- interstitial N atom in the vicinity of the a-HfO2/a-In3GaZn2O8 interface, 0.6 Å into the amorphous In3GaZn2O8 from interface 2, bonded to 2 O at charge +3, bonded to 2 Hf + 1 In + 1 O at charge -1: r2SCAN meta-GGA (remark: one site in one model; a metastable level in HSE06; the glass itself may hold the carrier; includes a wider rearrangement of the stack; not converged with the cell's size; the same calculation in HSE06 missed its lab check) E(+2/0) − E_V, with E_V of amorphous In3GaZn2O8 1.01 eV
- an O vacancy with 2 N in place of 2 O beside it near the interface of amorphous Al2O3 on amorphous In3GaZn2O8, 0.4 Å into the amorphous In3GaZn2O8 from interface 1: TASK (remark: one site in one model; a metastable level in HSE06; the glass itself may hold the carrier; involves a charge at which two N have bonded as N2 or its anion; includes a wider rearrangement of the stack; an unsure charge correction; the same calculation in HSE06 missed its lab check) E(+5/+4) − E_V, with E_V of amorphous In3GaZn2O8 1.13 eV